Computed values

We ran MACE-MPA-0 (machine-learned potential) on FeRh2In (space group Fm-3m) and found that its V/N is 15.4 Å³/atom.